Relaxed structures from a DFT study of S on Si's site next to interstitial F in Si (Fd-3m)

They can include metastable forms, forms that only their symmetry keeps from distorting, and reference structures, such as a clean host or a free molecule. Many lattices were held, and may come from another functional. Learned potentials proposed many of the starting structures, and made any amorphous part.

A supercell with the defect (1 F, 1 S and 215 Si atoms, net moment 1 μB), relaxed in HSE06:
217
Lattice="16.3327 0 0 0 0 16.3327 0 -16.3327 0" pbc="T T T"
Si 0.669 -15.661 0.692
Si 6.12 -15.66 0.687
Si 11.566 -15.652 0.675
Si 3.407 -12.937 0.676
Si 8.847 -12.932 0.677
Si 14.291 -12.934 0.668
Si 0.681 -10.216 0.68
Si 6.128 -10.213 0.674
Si 11.57 -10.209 0.665
Si 3.398 -7.501 0.688
Si 8.845 -7.488 0.67
Si 14.289 -7.489 0.679
Si 0.674 -4.772 0.688
Si 6.116 -4.793 0.709
Si 11.564 -4.764 0.682
Si 3.386 -2.057 0.707
Si 8.843 -2.042 0.682
Si 14.28 -2.046 0.688
Si 4.765 -14.293 2.044
Si 10.21 -14.289 2.036
Si 15.656 -14.289 2.037
Si 2.048 -11.574 2.037
Si 7.489 -11.569 2.036
Si 12.937 -11.565 2.025
Si 4.769 -8.857 2.041
Si 10.215 -8.842 2.026
Si 15.656 -8.848 2.038
Si 2.042 -6.13 2.045
Si 7.491 -6.13 2.049
Si 12.931 -6.123 2.039
Si 10.207 -3.398 2.041
Si 15.648 -3.404 2.046
Si 7.486 -0.681 2.045
Si 12.924 -0.676 2.042
Si 4.762 -3.413 2.057
Si 2.031 -0.684 2.058
Si 3.403 -15.653 3.406
Si 14.308 -15.654 3.386
Si 8.85 -15.649 3.398
Si 0.694 -12.935 3.403
Si 6.128 -12.929 3.398
Si 11.581 -12.924 3.383
Si 3.406 -10.218 3.401
Si 8.854 -10.197 3.383
Si 14.297 -10.208 3.397
Si 0.682 -7.489 3.405
Si 6.123 -7.476 3.391
Si 11.569 -7.48 3.398
Si 3.398 -4.77 3.414
Si 14.289 -4.763 3.406
Si 8.844 -4.75 3.409
Si 0.674 -2.046 3.414
Si 6.124 -2.041 3.406
Si 11.563 -2.039 3.404
Si 12.968 -14.277 4.726
Si 10.224 -11.554 4.737
Si 7.502 -8.813 4.729
Si 2.058 -14.289 4.777
Si 7.495 -14.283 4.757
Si 4.773 -11.57 4.765
Si 15.669 -11.565 4.756
Si 2.051 -8.848 4.761
Si 12.937 -8.84 4.756
Si 4.768 -6.124 4.768
Si 10.213 -6.109 4.76
Si 15.655 -6.123 4.763
Si 2.041 -3.403 4.771
Si 7.488 -3.382 4.781
Si 12.93 -3.394 4.764
Si 4.762 -0.682 4.764
Si 10.208 -0.672 4.765
Si 15.652 -0.676 4.77
Si 0.686 -15.652 6.127
Si 11.628 -15.652 6.067
Si 6.127 -15.649 6.115
Si 8.868 -12.908 6.095
Si 14.312 -12.925 6.113
Si 0.697 -10.21 6.124
Si 6.124 -10.151 6.066
Si 11.577 -10.2 6.117
Si 3.405 -7.486 6.128
Si 8.853 -7.467 6.115
Si 14.296 -7.48 6.124
Si 0.68 -4.764 6.129
Si 6.126 -4.758 6.128
Si 11.567 -4.747 6.127
Si 3.404 -2.04 6.131
Si 14.29 -2.039 6.13
Si 3.436 -12.935 6.154
Si 8.842 -2.003 6.158
Si 10.303 -14.261 7.391
Si 7.512 -11.475 7.393
Si 4.799 -14.321 7.522
Si 15.659 -14.289 7.484
Si 2.056 -11.576 7.491
Si 12.957 -11.554 7.47
Si 4.773 -8.846 7.482
Si 10.223 -8.822 7.471
Si 15.669 -8.842 7.479
Si 2.046 -6.124 7.485
Si 7.488 -6.118 7.485
Si 12.934 -6.109 7.481
Si 4.768 -3.396 7.492
Si 10.2 -3.386 7.494
Si 15.652 -3.399 7.486
Si 2.046 -0.678 7.492
Si 12.929 -0.672 7.486
Si 7.458 -0.636 7.528
Si 8.958 -15.604 8.737
Si 6.15 -12.813 8.728
Si 14.296 -15.65 8.844
Si 0.685 -12.932 8.848
Si 11.6 -12.908 8.827
Si 3.435 -10.232 8.845
Si 8.867 -10.179 8.827
Si 14.312 -10.197 8.84
Si 0.692 -7.488 8.849
Si 6.127 -7.481 8.844
Si 11.579 -7.467 8.841
Si 3.403 -4.766 8.85
Si 8.844 -4.758 8.85
Si 14.285 -4.75 8.849
Si 3.404 -15.67 8.877
Si 0.678 -2.043 8.85
Si 6.107 -2.037 8.879
Si 11.536 -2.004 8.852
S 8.187 -13.563 9.51
Si 2.036 -14.299 10.213
Si 12.938 -14.283 10.2
Si 4.8 -11.597 10.229
Si 15.659 -11.569 10.205
Si 10.302 -11.475 10.184
Si 2.058 -8.86 10.204
Si 7.495 -8.838 10.2
Si 12.965 -8.813 10.192
Si 4.763 -6.129 10.209
Si 10.209 -6.118 10.206
Si 15.644 -6.13 10.202
Si 1.991 -3.455 10.208
Si 7.477 -3.407 10.216
Si 12.914 -3.383 10.205
Si 4.63 -0.81 10.246
Si 15.649 -0.682 10.208
Si 10.167 -0.636 10.236
F 6.869 -15.211 10.791
Si 8.966 -12.813 11.546
Si 0.674 -15.66 11.575
Si 11.581 -15.649 11.567
Si 3.411 -12.957 11.574
Si 14.297 -12.929 11.567
Si 0.689 -10.213 11.566
Si 6.129 -10.196 11.565
Si 11.628 -10.151 11.57
Si 3.402 -7.49 11.57
Si 8.85 -7.48 11.567
Si 14.302 -7.476 11.571
Si 0.651 -4.794 11.579
Si 6.118 -4.772 11.577
Si 11.566 -4.757 11.568
Si 3.308 -2.138 11.613
Si 8.815 -2.036 11.586
Si 14.288 -2.042 11.569
Si 5.867 -15.964 11.82
Si 10.174 -14.32 12.896
Si 15.65 -14.293 12.93
Si 2.051 -11.578 12.923
Si 7.465 -11.597 12.895
Si 12.93 -11.571 12.922
Si 15.653 -8.857 12.925
Si 4.763 -8.847 12.931
Si 10.212 -8.845 12.922
Si 2.029 -6.145 12.933
Si 7.486 -6.129 12.932
Si 12.925 -6.124 12.925
Si 10.201 -3.396 12.925
Si 15.636 -3.413 12.933
Si 2.008 -0.703 12.95
Si 12.931 -0.682 12.932
Si 4.7 -14.322 12.994
Si 4.74 -3.443 12.954
Si 7.448 -0.803 13.056
Si 3.356 -15.689 14.338
Si 8.817 -15.668 14.289
Si 14.289 -15.653 14.291
Si 6.12 -12.956 14.282
Si 0.685 -12.936 14.287
Si 11.541 -12.934 14.259
Si 3.406 -10.216 14.288
Si 8.849 -10.232 14.259
Si 14.293 -10.218 14.288
Si 0.673 -7.501 14.296
Si 6.125 -7.489 14.292
Si 11.566 -7.486 14.289
Si 3.384 -4.796 14.31
Si 8.844 -4.765 14.29
Si 14.281 -4.77 14.296
Si 0.654 -2.057 14.309
Si 11.562 -2.039 14.289
Si 6.082 -2.134 14.381
Si 12.917 -14.289 15.636
Si 4.771 -11.578 15.642
Si 10.203 -11.576 15.638
Si 15.658 -11.575 15.646
Si 7.49 -8.86 15.636
Si 12.933 -8.849 15.642
Si 10.208 -6.124 15.648
Si 10.202 -0.677 15.647
Si 2.02 -14.299 15.673
Si 7.481 -14.298 15.658
Si 2.042 -8.858 15.653
Si 4.761 -6.145 15.665
Si 15.649 -6.13 15.652
Si 7.485 -3.452 15.7
Si 2.033 -3.412 15.661
Si 12.922 -3.403 15.653
Si 4.745 -0.702 15.685
Si 15.636 -0.684 15.663
